{"compound": "Nb3Au", "space_group": "Pm-3n", "method": "PBEsol", "lattice parameter a [Å]": 5.170, "mass per unit volume [g/cm3]": 11.43, "avg. NN distance rNN [Å]": 2.661, "distance from niobium to the closest atom in its first coordination shell [Å]": 2.585, "largest Nb–ligand distance in the first coordination shell [Å]": 3.166, "experimental value": "a = 5.21 Å (A15)"}
{"compound": "BaCaTi2O6", "space_group": "Pm", "system": "pressurized to 8 GPa", "method": "PBEsol", "lattice parameter a [Å]": 3.848, "unit cell dimension b [Å]": 5.478, "lattice constant c [Å]": 5.497, "mass per unit volume [g/cm3]": 5.290, "avg. NN distance rNN [Å]": 2.033, "distance from titanium to the closest atom in its first coordination shell [Å]": 1.871}
{"compound": "L10 iron palladium", "method": "PBE", "lattice parameter a [Å]": 2.709, "lattice constant c [Å]": 3.770, "mass per unit volume [g/cm3]": 9.740, "avg. NN distance rNN [Å]": 2.687, "experimental value": "a = 2.73, c = 3.73 Å (L1_0, small primitive tetragonal cell)"}
{"compound": "Si2CGe", "space_group": "Cm", "system": "biaxial ε∥ = -1.5%, (001) plane", "method": "rVV10", "lattice parameter a [Å]": 14.73, "unit cell dimension b [Å]": 3.145, "lattice constant c [Å]": 6.473, "mass per unit volume [g/cm3]": 3.180, "avg. NN distance rNN [Å]": 1.972, "distance from silicon to the closest atom in its first coordination shell [Å]": 1.782}
{"compound": "Ga3N2Sb", "space_group": "P3m1", "system": "+1.5% biaxial strain in the (0001) plane", "method": "r²SCAN+rVV10", "lattice parameter a [Å]": 3.205, "lattice constant c [Å]": 11.35, "mass per unit volume [g/cm3]": 5.903, "avg. NN distance rNN [Å]": 2.084, "distance from nitrogen to the closest atom in its first coordination shell [Å]": 1.947, "largest N–ligand distance in the first coordination shell [Å]": 1.989}
{"compound": "HAuO2", "space_group": "Pmn2_1", "system": "pressurized to 10 GPa", "method": "PBE", "lattice parameter a [Å]": 3.527, "unit cell dimension b [Å]": 4.244, "lattice constant c [Å]": 5.146, "mass per unit volume [g/cm3]": 9.916, "avg. NN distance rNN [Å]": 1.405}
{"compound": "ordered Sc0.6In0.4N", "space_group": "R-3m", "system": "biaxial ε∥ = -0.75%, (0001) plane", "method": "PBE", "lattice parameter a [Å]": 3.239, "lattice constant c [Å]": 39.48, "mass per unit volume [g/cm3]": 6.034, "avg. NN distance rNN [Å]": 2.268, "distance from scandium to the closest atom in its first coordination shell [Å]": 2.247, "largest Sc–ligand distance in the first coordination shell [Å]": 2.278}
{"compound": "La2FeAlO6", "space_group": "R-3", "system": "biaxial ε∥ = +0.5%, (0001) plane", "method": "PBEsol", "lattice parameter a [Å]": 5.390, "lattice constant c [Å]": 12.95, "mass per unit volume [g/cm3]": 6.982, "avg. NN distance rNN [Å]": 2.011, "distance from lanthanum to the closest atom in its first coordination shell [Å]": 2.468, "largest La–ligand distance in the first coordination shell [Å]": 2.468}
{"compound": "Y2Ru3Ni", "space_group": "R-3m", "system": "+2% biaxial strain in the (11-20) plane", "method": "PBEsol", "lattice parameter a [Å]": 5.233, "lattice constant c [Å]": 13.10, "mass per unit volume [g/cm3]": 8.845, "avg. NN distance rNN [Å]": 2.722, "distance from nickel to the closest atom in its first coordination shell [Å]": 2.637, "largest Ni–ligand distance in the first coordination shell [Å]": 2.663}
{"compound": "NbWMoS6", "space_group": "Cm", "system": "-1% biaxial strain in the (100) plane", "method": "PBE+D3(BJ)", "lattice parameter a [Å]": 11.89, "unit cell dimension b [Å]": 3.179, "lattice constant c [Å]": 9.375, "mass per unit volume [g/cm3]": 6.033, "avg. NN distance rNN [Å]": 2.406, "distance from tungsten to the closest atom in its first coordination shell [Å]": 2.392}
{"compound": "Sr2Hg4CdIn", "space_group": "R-3m", "method": "PBEsol", "lattice parameter a [Å]": 5.222, "lattice constant c [Å]": 25.75, "mass per unit volume [g/cm3]": 9.872, "avg. NN distance rNN [Å]": 3.182}
{"compound": "ordered SnS0.25Te0.75", "space_group": "Pm", "method": "PBEsol", "lattice parameter a [Å]": 7.552, "unit cell dimension b [Å]": 4.355, "lattice constant c [Å]": 7.634, "mass per unit volume [g/cm3]": 6.244, "avg. NN distance rNN [Å]": 2.939, "lattice parameter β (conventional cell) [deg]": 109.5}